Simulation summary

Fe5Pd in Cmmm was studied in r2SCAN, where its enthalpy of formation equals -0.02 eV per atom.